{"formula": "B4 Mn2 W1", "sg": "Immm, orthorhombic", "case": "biaxially strained by +3% in the (010) plane", "xc": "MACE-MPA-0 (machine-learned potential)", "volume [A^3/atom]": 9}
{"formula": "I3 Lu1", "sg": "P6₃/m, hexagonal", "case": "applied [0001]–[112̄0] shear of +5.4%", "xc": "r2SCAN+D3(BJ)", "remark": "doubtful: the differences between the cells may be largely numerical noise or rounding", "average electron effective mass [m0]": 0.81}
{"formula": "Co1 Ni5", "sg": "P6̄2m, hexagonal", "case": "biaxially strained by -2% in the (0001) plane", "xc": "GGA-PBEsol", "net spin moment [μB per atom]": 0.8}
{"formula": "Np1 Pt1", "sg": "Cmcm, orthorhombic", "xc": "PET-OMat-S (machine-learned potential)", "remark": "without LO-TO splitting", "ω_max(Γ) [cm^-1]": 119}